DFT-r2SCAN run on Al1 Cr2 Mn3 (space group P4/mmm), pressurized to 10 GPa finished: relative volume change = -3.592 %
DFT-r2SCAN run on Al6 C3 N2 (space group R-3m), pressurized to 6 GPa finished: relative volume change = -3.122 %
rev-vdW-DF2 run on Mo1 Re1 S3 Se1 (space group P3m1), pressurized to 2 GPa finished: relative volume change = -4.116 %
DFT-r2SCAN run on Fe2 S6 Te1 (space group P4_2/mnm), pressurized to 10 GPa finished: relative volume change = -14.10 %